| Formula | Symmetry | Functional | Result |
|---|---|---|---|
| IrNi4Y2As3 | P-4m2 | DFT-r2SCAN | mean atomic volume 15.7 A^3/atom |
| Cu2SrRb3Cl9 | P-3m1 | r²SCAN+rVV10 | formation energy from the elements -1.80 eV/atom |